Computed values

- Si (silicon) (Fd3̄m), ordered alloy with germanium at a site fraction x = 1/32 on the silicon sublattice, I4̄3m Si₃₁Ge cell, zero net charge, [111] tensile loading, transverse and shear stresses relaxed: HSE06 on r²SCAN geometries (remark: on a coarse k-mesh that may miss the band edges) Eg at the highest stress reached in r2SCAN (highest filled to lowest empty state, 0 if the impurity supplies carriers) 0.00 eV